Calculated properties

crystal	case	functional	remark	result
bare anatase TiO2(101)	surface Ti atom (bonded to 5 O, and to I of the adsorbate; 0.8 Å below the adsorbate-free surface's top heavy atom; one of 3 alike) beside intact adsorbed HfI4, coverage 0.86 per nm²	HSE06 ΔSCF on r2SCAN+rVV10 geometries	its lab check passed, but had no case like this; its calibration, in a metal, may not carry over; less sure, as electrons probably drifted into a level that the hole pulls down; less sure for a transition metal in a compound	E_B(Ti 2p3/2) (adsorbate-free surface E_vac = 0, calibrated to one experimental line) 463.19 eV
pristine titanium (0001) substrate	surface Ti atom (bonded to 9 Ti, and to 2 C and 2 O of the adsorbate; 0.3 Å above the adsorbate-free surface's top heavy atom) beside reacted Mo(CO)6 (split into C4MoO4 (on Ti), C (on Ti), O (on Ti) and CO (on Ti)), coverage = 0.84/nm2	RPBE ΔSCF on r2SCAN+rVV10 geometries	its lab check passed, but had no case like this; other products may be lower	Ti 2p3/2 binding energy (referenced to the Fermi level, calibrated to one measured line) 454.09 eV; Ti 2p3/2 core-level shift with respect to the substrate line 0.35 eV
clean C54 TiSi2(001) surface	surface Ti atom (bonded to H and 8 Si; 0.1 Å below the adsorbate-free surface's top heavy atom) beside intact adsorbed W(NtBu)2(NMe2)2, coverage = 0.64/nm2	PBEsol ΔSCF on r2SCAN+rVV10 geometries	its lab check passed, but had no case like this; the thin slab distorts; the surface is metastable, as it has a lower form; partly dissociated, with a bond stretched by over 18%; its calibration, in a metal, may not carry over; a bond of the surface opens	Ti 2p3/2 binding energy (referenced to the Fermi level, calibrated to one measured line) 453.58 eV